According to MACE-MPA-0 (machine-learned potential), Cu4Hg2SiGeS4Se4 (P1) has a Voigt–Reuss–Hill shear modulus of 21.39 GPa, a Hill-averaged Young's modulus of 57.34 GPa, a highest zone-center phonon frequency of the computed cell of 427.0 cm⁻¹, a mixing energy relative to Cu2HgGeS2Se2 and Cu2HgSiS2Se2 in the C2 structure of 1.331 meV per atom, a νH of 0.340 and a polycrystalline longitudinal sound velocity of 3.941 km/s. According to r2SCAN, a neutral nickel monovacancy (VNi) (site 3 of 3) in Mn4FeNi5 (C2/m) (periodic cell with 30 atoms) has an electronic DOS in a window of about ±0.4 eV centered on the Fermi energy of 0.625 states/eV per atom, a spin polarisation near the Fermi level of -53.46 %, a total magnetic moment per cell of 66.93 Bohr magnetons and a maximum local spin moment of 3.828 Bohr magnetons.